Compound & System & Method & Remark & Mean bond length in cation plane 1 from each surface, averaged over both sides [angstrom] & Mean bond length in cation plane 2 from each surface, averaged over both sides [angstrom] & Mean bond length in cation plane 3 from each surface, averaged over both sides [angstrom] & Mean bond length in cation plane 4 from each surface, averaged over both sides [angstrom] \\
\hline
a free-standing (112) film of 8 cation layers cut from tetragonal (P42/nmc) Hf0.5Zr0.5O2 & indexed on a 3.6 × 3.6 × 5.2 Å cell, Hf and Zr in alternate planes, with 1 × (O replaced by NH) on each face per 37 Å² cell & r2SCAN+rVV10 & not checked against measurements; it may have no barrier to the lower form; only metastable & 2.107 & 2.131 & 2.170 & 2.135 \\